DFT-PBE run on Hf2V3Al (P63/mmc, no. 194) finished: magnetization M = 0.00 μB per atom
DFT-PBE run on CeRhAs (Pnma, no. 62) finished: density = 8.68 g/cm3, E_compound − E_competing phases = -91 meV atom⁻¹, crystal binding energy relative to isolated atoms = 5.49 eV per atom, total density of states (TDOS) at EF = 0.31 per eV per atom
DFT-PBE run on Ce2Rh3Si5 (Ibam, no. 72) finished: enthalpy of formation = -0.97 eV per atom
DFT-r2SCAN run on YCoC (P42/mmc) finished: enthalpy of formation = -0.37 eV per atom
DFT-r2SCAN run on CdAs2Te4 (R-3m, no. 166) finished: density = 6.28 g/cm3, E_compound − E_competing phases = 72 meV atom⁻¹, crystal binding energy relative to isolated atoms = 2.36 eV per atom
DD-r2SCANH with spin-orbit coupling run on Ba2SrWO6 (C2/m, no. 12) finished: calculated bandgap energy = 5.28 eV
r2SCAN+U run on Ca2MnSbO6 (P-1, no. 2) finished: enthalpy of formation = -2.54 eV per atom
r2SCANh run on CsF (cesium fluoride) (P63/mmc, no. 194) finished: calculated bandgap energy = 7.04 eV [measured: CsF (rock salt, Fm-3m): band gap 9.8 eV (mostly low-temperature values)]
DFT-r2SCAN run on PbFCl-type samarium oxychloride (remark: 4f moments left out) finished: magnetization M = 0.00 μB per atom
r2SCAN+U+V (U and V by linear response) run on rutile iron(II) fluoride, element: Fe finished: maximum local magnetic moment (r2SCAN+U+V) = 3.46 Bohr magnetons
DFT-r2SCAN run on NbRu3B (Pm-3m, no. 221), treated as non-magnetic finished: shear elastic modulus = 181 GPa, Young's modulus of elasticity = 448 GPa
DFT-r2SCAN run on ScRhSi2 (Pnma, no. 62) finished: magnetization M = 0.00 μB per atom